DFT results

compound & system & theory & remark & result \\
\hline
parallel bilayer of H-MoTe2 midway between AbA BcB and AbA CaC stacking & anion sites in capitals, lowest plane first, at a biaxial strain of -2% & r2SCAN+rVV10 & not checked against measurements & energy measured from that of the AbA BcB registry 16.48 meV per unit cell; interlayer gap Δz between the interfacial atomic planes 3.741 angstrom \\
parallel bilayer of WSe2 with its upper layer shifted 1/6 of the cell's long diagonal from AbA AbA stacking & at +4% biaxial strain, sites lettered from the bottom, anions in capitals, AbA BcB is at 1/3 & r2SCAN+rVV10 & not checked against measurements & energy measured from that of the AbA BcB registry 51.09 meV per unit cell; interlayer gap Δz between the interfacial atomic planes 3.608 angstrom; potential step ΔV (upper minus lower vacuum) -9.8 mV \\
parallel bilayer of WS2 with its upper layer shifted 5/12 of the cell's long diagonal from AbA AbA stacking & sites lettered from the bottom, anions in capitals, AbA BcB is at 1/3 & r2SCAN+rVV10 & not checked against measurements & energy measured from that of the AbA BcB registry 7.86 meV per unit cell; interlayer gap Δz between the interfacial atomic planes 3.194 angstrom; potential step ΔV (upper minus lower vacuum) -34.2 mV \\